First-principles data

Ba2 Hg1 Sb2 in No. 36, neutral vacant Hg site (Va_Hg), 30-atom cell
functional: r²SCAN
calculated widest band gap in the vicinity of the Fermi level: 0.409 eV
calculated HOMO-LUMO energy gap ΔEHL: 0.000 eV

Hg2GePbP4 in I-4
functional: r²SCAN
single-crystal elastic constant C44: 43.39 GPa
VRH Poisson's ratio: 0.287
polycrystalline P-wave velocity: 3.982 km/s
aggregate shear-wave velocity VS: 2.175 km/s
Debye characteristic temperature from elastic data: 248.2 K

Fe4Co3PtNi2 in Amm2, (010) surface, 7.2 Å film
functional: HSE
calculated band gap: 0.0 eV

Cr3 W2 in No. 12
functional: rMS-RPBEl
DOS near EF (about ±0.4 eV): 0.677 states/eV per atom

Au1 Ba1 Ge1 In2 in No. 107, (100) face, 9.3 Å film
functional: PET-OMAD-S (machine-learned potential)
surface energy: 0.7 J/m^2

Mo1 Pt2 in No. 71, (100) face, 8.2 Å film
functional: r²SCAN
electron work function: 4.9 eV

ordered FeGa₀.₂Al₀.₈ in No. 123, (110) face, 8.1 Å film
functional: r²SCAN
DOS near EF (about ±0.2 eV): 0.484 states/eV per atom
spin polarization ratio near the Fermi energy: -38.80 %
largest single-site spin moment (m_max): 2.797 μ_B

MgGdAg in P-62m
functional: SevenNet-0 (machine-learned potential)
remark: not the ground state
volume per atom: 24 Å³ per atom

Li2 O3 Pb1 in No. 15, (010) face, 9.3 Å film
functional: LDA
calculated band gap: 1.2 eV

La1 N2 V1 in No. 152, (101̄0) face, 16.0 Å film
functional: LDA
magnetic moment per atom: 0.1 μB per atom

Ni1 Ru3 in No. 187, (112̄0) face, 8.0 Å film
functional: GGA-PBEsol
DOS near EF (about ±0.2 eV): 1.435 states/eV per atom

Ga2 N1 P1 in No. 8, (010) face, 7.0 Å film
functional: GGA-PBEsol
electron affinity (EA): 4.2 eV

Al11 Sr3 in No. 71
functional: HSE
DOS near EF (about ±0.4 eV): 0.338 states/eV per atom

CrCo5 in P1
functional: r²SCAN
remark: doubtful
volume per atom: 11 Å³ per atom

Al2 Fe1 Mn1, (110)-oriented film, about 8 Å thick, with Co for the outermost Fe
functional: r²SCAN
DOS near EF (about ±0.2 eV): 0.478 states/eV per atom
spin polarization ratio near the Fermi energy: -24.52 %
largest single-site spin moment (m_max): 3.708 μ_B

Mg2 Pb3 S3 Se2 in No. 160, (112̄0) face, 6.0 Å film
functional: GGA-PBEsol
surface energy: 0.6 J/m^2